Simulation summary

* low-density non-crystalline InGaZnO4 (mass density 5.24 g/cm³), O atom (bonded to 1 In, 1 Ga and 1 Zn at 1.80 to 2.12 Å), defect-free, quenched sample 5: DFT (r2SCAN) (remark: such values missed their lab check; a learned potential made the glass) quadrupole coupling C_Q of ¹⁷O 5.57 MHz, field-gradient asymmetry η 0.65